DFT results

| Crystal | System | Method | Remark | Result |
|---|---|---|---|---|
| monoclinic (P21/c) ZrO2 with Ge on 6.25% of the cation sites, with the dopants filling adjacent cation planes in turn, normal to the polar phase's b axis | stress-free, Zr30Ge2O64 cell | PBEsol | - | mean static permittivity (at fixed strain) 20.2; lowest principal static permittivity (at fixed strain) 17.1; middle principal static permittivity (at fixed strain) 20.7; highest principal static permittivity (at fixed strain) 22.8 |
| monoclinic (P21/c) Hf0.5Zr0.5O2 with Ge on 6.25% of the cation sites | clamped to the polar phase's (001) plane at -2% biaxial strain, in its own lowest orientation, one quasi-random Hf15Zr15Ge2O64 cell | r²SCAN | not checked against measurements | mean static permittivity (at fixed strain) 18.5; static permittivity normal to the film (at fixed strain, with its long axis along the film's normal and its twofold axis in the film's plane) 15.7; mean optical permittivity 4.71; lowest principal static permittivity (at fixed strain) 15.5; middle principal static permittivity (at fixed strain) 19.8; highest principal static permittivity (at fixed strain) 20.2 |
| ZrO₂ (Pca2₁) doped with Ce at 6.25% of the cation sublattice | (111) film at +1% biaxial strain, one quasi-random Zr30Ce2O64 cell | r2SCAN+rVV10 | not checked against measurements | mean static permittivity (at fixed strain) 27.5; static permittivity normal to the film (at fixed strain) 27.0; mean optical permittivity 5.18; static permittivity along the long axis a (at fixed strain) 22.9; static permittivity along b (at fixed strain) 29.4; static permittivity along the polar axis c (at fixed strain) 30.3 |
| polar orthorhombic (Pca21) HfO2 with Mg on 3.12% of the cation sites and compensating vacancies on 1.56% of the O sites | stress-free, one quasi-random Hf31MgO63 cell | r²SCAN | - | mean static permittivity (at fixed strain) 21.4; static permittivity along the long axis a (at fixed strain) 18.9; static permittivity along b (at fixed strain) 22.9; static permittivity along the polar axis c (at fixed strain) 22.3 |
| tetragonal (P42/nmc) HfO2 with Mo on 6.25% of the cation sites and compensating vacancies on 3.12% of the cation sites | stress-free, one quasi-random Hf29Mo2O64 cell | HSE06 | the same calculation in r2SCAN+rVV10 missed its lab check; the tetragonal cell is distorted, and is tetragonal only on average | mean static permittivity (at fixed strain) 36.0; lowest principal static permittivity (at fixed strain) 20.0; middle principal static permittivity (at fixed strain) 38.5; highest principal static permittivity (at fixed strain) 49.4 |
| Pca2_1 Hf₀.₅Zr₀.₅O₂:Mg with 3.12% Mg on the cation sublattice and 1.56% compensating plus 3.12% uncompensated V_O on the O sublattice | stress-free, one quasi-random Zr16Hf15MgO61 cell | LDA | not checked against measurements | mean static permittivity (at fixed strain) 24.1; mean optical permittivity 5.67; static permittivity along the long axis a (at fixed strain) 20.6; static permittivity along b (at fixed strain) 25.7; static permittivity along the polar axis c (at fixed strain) 25.9 |
| monoclinic ZrO₂, space group P21/c, with Ti substituted on 18.8% of the cation sublattice | stress-free, one quasi-random Zr26Ti6O64 cell | r2SCAN+rVV10 | - | mean static permittivity (at fixed strain) 22.8; lowest principal static permittivity (at fixed strain) 17.4; middle principal static permittivity (at fixed strain) 23.6; highest principal static permittivity (at fixed strain) 27.4 |
| Lu-doped tetragonal (P42/nmc) HfO₂ with Lu on 6.25% of cation sites and compensating vacancies on 1.56% of O sites | stress-free, one quasi-random Hf30Lu2O63 cell | r2SCAN+rVV10 | this method missed its lab check; functionals disagree widely | mean static permittivity (at fixed strain) 56.5; lowest principal static permittivity (at fixed strain) 19.4; middle principal static permittivity (at fixed strain) 71.3; highest principal static permittivity (at fixed strain) 78.9 |
| silicon-doped tetragonal-phase HfO₂ (P42/nmc), doping level 9.38% of cation sites | stress-free, one quasi-random Hf29Si3O64 cell | r2SCAN+rVV10 | this method missed its lab check; the tetragonal cell is distorted, and is tetragonal only on average | mean static permittivity (at fixed strain) 30.7; lowest principal static permittivity (at fixed strain) 17.7; middle principal static permittivity (at fixed strain) 34.0; highest principal static permittivity (at fixed strain) 40.3 |
| monoclinic (P21/c) ZrO2 with Si on 6.25% of the cation sites | clamped to the polar phase's (001) plane at +1% biaxial strain, in its own lowest orientation, one quasi-random Zr30Si2O64 cell | LDA | not checked against measurements | mean static permittivity (at fixed strain) 18.4; static permittivity normal to the film (at fixed strain, with its long axis in the film's plane and its twofold axis in the film's plane) 20.7; mean optical permittivity 5.16; lowest principal static permittivity (at fixed strain) 16.1; middle principal static permittivity (at fixed strain) 18.3; highest principal static permittivity (at fixed strain) 20.7 |
| RP-type layered perovskite Ca₂HfO₄ | (001) film at -2% biaxial strain, space group Pbca, the ideal Ruddlesden-Popper cell's axes a ≤ b, single domain at 0 K and fixed strain | r2SCAN+rVV10 with PBEsol's Born charges and ε∞ | not checked against measurements | mean static permittivity 17.6; static permittivity normal to the film 14.5; static permittivity along a 19.2; static permittivity along b 19.2; static permittivity along c 14.5 |
| Yb-doped tetragonal (P42/nmc) Hf₀.₅Zr₀.₅O₂ with Yb on 12.5% of cation sites and compensating vacancies on 3.12% of O sites | stress-free, one quasi-random Hf14Zr14Yb4O62 cell | LDA | the same calculation in r2SCAN+rVV10 missed its lab check | mean static permittivity (at fixed strain) 30.6; lowest principal static permittivity (at fixed strain) 23.8; middle principal static permittivity (at fixed strain) 33.2; highest principal static permittivity (at fixed strain) 34.8 |
| perovskite CaTiO₃ with 6 Ca replaced by Y and 6 Ti by Al in a supercell of 8 formula units | one quasi-random cell, stress-free, space group Pm, pseudocubic axes a ≤ b ≤ c, single domain at 0 K and fixed strain | PBEsol | the same calculation in r2SCAN+rVV10 missed its lab check; the perovskite cell's tilts and polarity may come from its cation order; r2SCAN+rVV10 overestimates undoped CaTiO3's permittivity | mean static permittivity 22.5; static permittivity along a 25.5; static permittivity along b 21.4; static permittivity along c 20.6 |
| Yb-doped m-ZrO₂ (P21/c), 12.5 cat% Yb, with 3.12% compensating O vacancies | stress-free, one quasi-random Zr28Yb4O62 cell | HSE06 | - | mean static permittivity (at fixed strain) 18.5; lowest principal static permittivity (at fixed strain) 16.0; middle principal static permittivity (at fixed strain) 19.5; highest principal static permittivity (at fixed strain) 20.1 |
| TiO₂ in its anatase form | (001) film at -2% biaxial strain, space group I41/amd, the ideal anatase cell's axes a ≤ b, single domain at 0 K and fixed strain | LDA | the same calculation in r2SCAN+rVV10 missed its lab check | mean static permittivity 34.2; static permittivity normal to the film 26.9; static permittivity along a 37.9; static permittivity along b 37.9; static permittivity along c 26.9 |
| Al/Ta co-substituted HfO₂ (monoclinic, P21/c) with cation fractions of 12.5% and 12.5%, respectively | stress-free, one quasi-random Hf24Al4Ta4O64 cell | r2SCAN+rVV10 | - | mean static permittivity (at fixed strain) 18.4; lowest principal static permittivity (at fixed strain) 15.4; middle principal static permittivity (at fixed strain) 19.2; highest principal static permittivity (at fixed strain) 20.8 |
| Fe-doped m-Hf₀.₅Zr₀.₅O₂ (P21/c), 18.8 cat% Fe, with 4.69% compensating O vacancies | stress-free, one quasi-random Hf13Zr13Fe6O61 cell | HSE06 | an electronic state is unsure | mean static permittivity (at fixed strain) 18.2; lowest principal static permittivity (at fixed strain) 16.2; middle principal static permittivity (at fixed strain) 19.1; highest principal static permittivity (at fixed strain) 19.4 |
| tetragonal (P42/nmc) ZrO2 with Gd on 6.25% of the cation sites and compensating vacancies on 1.56% of the O sites | clamped to the polar phase's (001) plane at 0% biaxial strain, in its own lowest orientation, one quasi-random Zr30Gd2O63 cell | PBEsol | the same calculation in r2SCAN+rVV10 missed its lab check | mean static permittivity (at fixed strain) 50.8; static permittivity normal to the film (at fixed strain, with its fourfold axis in the film's plane) 66.1; lowest principal static permittivity (at fixed strain) 21.8; middle principal static permittivity (at fixed strain) 58.7; highest principal static permittivity (at fixed strain) 71.9 |
| a (110) superlattice of rutile TiO2 and SiO2 | 3 and 1 cation planes in turn, stress-free, space group Pmmm, the ideal rutile cell's axes a ≤ b, single domain at 0 K and fixed strain | LDA | the same calculation in r2SCAN+rVV10 missed its lab check; functionals give different space groups; undoped rutile TiO2 comes out much too soft | mean static permittivity 158; static permittivity normal to the layers 42.0; static permittivity along a 95.1; static permittivity along b 95.1; static permittivity along c 283 |
| B-doped tetragonal (P42/nmc) Hf₀.₅Zr₀.₅O₂ with B on 6.25% of cation sites and compensating vacancies on 1.56% of O sites | stress-free, one quasi-random Hf15Zr15B2O63 cell | r²SCAN | the same calculation in r2SCAN+rVV10 missed its lab check; the tetragonal cell is distorted, and is tetragonal only on average | mean static permittivity (at fixed strain) 28.3; lowest principal static permittivity (at fixed strain) 24.1; middle principal static permittivity (at fixed strain) 28.4; highest principal static permittivity (at fixed strain) 32.4 |
| 8-formula-unit anatase TiO₂ cell containing 1 substitutional Nd_Ti and 1 interstitial H_i | lowest arrangement found, stress-free, space group P1, the ideal anatase cell's axes a ≤ b, single domain at 0 K and fixed strain | LDA | the same calculation in r2SCAN+rVV10 missed its lab check; the cell is polar, so this may be a frozen ferroelectric's response | mean static permittivity 30.7; static permittivity along a 37.4; static permittivity along b 30.3; static permittivity along c 24.3 |
| Hf₀.₅Zr₀.₅O₂ (Pca2₁) doped with Ti at 6.25% of the cation sublattice | (001) film at -3% biaxial strain, one quasi-random Hf15Zr15Ti2O64 cell | PBEsol | not checked against measurements | mean static permittivity (at fixed strain) 23.4; static permittivity normal to the film (at fixed strain) 24.8; mean optical permittivity 5.50; static permittivity along the long axis a (at fixed strain) 20.7; static permittivity along b (at fixed strain) 24.8; static permittivity along the polar axis c (at fixed strain) 24.8 |
| Ba-doped m-ZrO₂ (P21/c), 3.12 cat% Ba, with 1.56% compensating O vacancies | clamped to the polar phase's (001) plane at +1% biaxial strain, in its own lowest orientation, one quasi-random Zr31BaO63 cell | PBEsol | not checked against measurements | mean static permittivity (at fixed strain) 21.9; static permittivity normal to the film (at fixed strain, with its long axis along the film's normal and its twofold axis in the film's plane) 18.2; mean optical permittivity 5.31; lowest principal static permittivity (at fixed strain) 17.8; middle principal static permittivity (at fixed strain) 23.9; highest principal static permittivity (at fixed strain) 24.0 |
| P42/nmc HfO₂ containing 12.5 cation% Ta and compensating cation vacancies on 3.12% of the cation sites | stress-free, one quasi-random Hf27Ta4O64 cell | r2SCAN+rVV10 | this method missed its lab check; the tetragonal cell is distorted, and is tetragonal only on average; linear only in small fields | mean static permittivity (at fixed strain) 39.4; lowest principal static permittivity (at fixed strain) 21.6; middle principal static permittivity (at fixed strain) 40.0; highest principal static permittivity (at fixed strain) 56.5 |